Simulation summary

We ran rSCAN on Ti3Si (Pm-3m) (remark: doubtful: it includes the strain energy of another functional's geometry) and found that its ΔHf is -0.45 eV/atom.
We ran vdW-DF3-opt2 on Ba₂SrZn₂ (P3̄m1, no. 164) and found that its ΔHf is -0.13 eV/atom.